Simulation summary

| Formula | Case | Functional | Remark | Result |
|---|---|---|---|---|
| layered hexagonal (held flat) GaN with Zn on 16.7% of the cation sites and Ge on 16.7% of the cation sites | stress-free, one quasi-random Ga32Zn8Ge8N48 cell | PBEsol | the same calculation in HSE06 missed its lab check | computed E_g (counting any defect levels) 0.7 eV |
| perovskite BaZrO3 with 1 In_Zr and 1 Ta_Zr substitutions in 8 formula units | lowest-energy configuration in the search, zero-stress geometry, symmetry P-1 | HSE06 on r2SCAN+rVV10 geometries | not checked against measurements; its symmetry isn't settled | computed E_g 4.3 eV |
| Ta,N-codoped t-ZrO2 (P42/nmc) with 6.25% Ta on the cation sublattice and 3.12% N on the anion sublattice | no applied stress, one SQS realization with cell contents Zr30Ta2O62N2 | HSE06 on r2SCAN+rVV10 geometries | not checked against measurements | computed E_g (counting any defect levels) 5.1 eV |
| rock-salt ZnO co-doped with 25 at.% Li and 25 at.% In (cation basis) | no applied stress, one SQS realization with cell contents Zn24Li12In12O48 | HSE06 on r2SCAN+rVV10 geometries | this method missed its lab check | computed E_g (counting any defect levels) 3.0 eV |
| polar orthorhombic (Pca21) ZrO2 with Be on 3.12% of the cation sites and compensating vacancies on 1.56% of the O sites | epitaxially strained to the (001) plane of the polar phase at -2% biaxial strain, in its own lowest-energy orientation, single Zr31BeO63 SQS | HSE06 on r2SCAN+rVV10 geometries | not checked against measurements | computed E_g (counting any defect levels) 5.0 eV |
| calcium- and silicon-codoped wurtzite GaN, with 16.7% and 16.7% of cation sites occupied, respectively | +2% biaxially strained (0001) film, disorder represented by a single Ga32Ca8Si8N48 SQS, concerted polarization flip through the flat-layered hexagonal structure | HSE06 on r2SCAN+rVV10 geometries | - | computed E_g (at the transition state) 2.4 eV |
| rutile TiO2 with 1 Ti replaced by In and 1 by V in a supercell of 16 formula units | lowest in energy of the arrangements tried, relaxed to σ_ij = 0, Cm space group | HSE06 on r2SCAN+rVV10 geometries | not checked against measurements | computed E_g 3.1 eV |
| SrZrO3 perovskite with 2 Er on Zr sites and 1 oxygen vacancy per 8 f.u. | configuration: lowest-energy found, stress: none, space group: Pm | DD-PBE0 on r2SCAN+rVV10 geometries | not checked against measurements; 4f levels left out | computed E_g 4.8 eV |
| cation-deficient rocksalt ZnO with 12.5% Al and 6.25% compensating vacancies on the cation sublattice | no applied stress, one SQS realization with cell contents Zn39Al6O48 | HSE06 on r2SCAN+rVV10 geometries | this method missed its lab check | computed E_g (counting any defect levels) 3.2 eV |
| wurtzite AlN with Sr on 25% of the cation sites and Zr on 25% of the cation sites | stress-free, one quasi-random Al24Sr12Zr12N48 cell, uniform polarization reversal through the layered hexagonal structure | HSE06 on r2SCAN+rVV10 geometries | - | computed E_g (at the transition state) 1.9 eV |
| antipolar Pbca-HfO2 with 6.25% of the host cations replaced by aluminum and 6.25% by niobium | epitaxially strained to the (001) plane of the polar phase at 0% biaxial strain, in its own lowest-energy orientation, single Hf28Al2Nb2O64 SQS | LDA | not checked against measurements | computed E_g (counting any defect levels) 3.1 eV |
| antipolar orthorhombic (Pbca) ZrO2 with Sr on 6.25% of the cation sites and compensating vacancies on 3.12% of the O sites | clamped to the polar phase's (001) plane at 0% biaxial strain, in its own lowest orientation, one quasi-random Zr30Sr2O62 cell | PBEsol | not checked against measurements | computed E_g (counting any defect levels) 3.6 eV |